First-principles data

Al2Cd15Ca2Si6O32 (P-1), V_Cd[0]; r²SCAN (remark: unsure); change in total cell magnetization due to one vacancy: 0.00 μB
Mo2Zr5Si2C6 (P6_3/mmc); r²SCAN; formation energy: -0.67 eV/atom